Simulation summary

* copper impurity diffusion along the Σ7 [-111](321) STGB of FCC aluminum: PBEsol (remark: the same calculation in r2SCAN missed its lab check) activation energy for migration of the Cu–vacancy pair on Al sites along [-111] 0.89 eV, activation energy for migration of the Cu–vacancy pair on Al sites along [1-45] 0.91 eV, energy barrier for Cu interstitial or interstitialcy migration along [-111] 0.87 eV, energy barrier for Cu interstitial or interstitialcy migration along [1-45] 0.87 eV